formula & symmetry & functional & calculated direct band gap [eV] \\
\hline
BeHCl & P2$_{1}$/c & HSE06 & 7.09 \\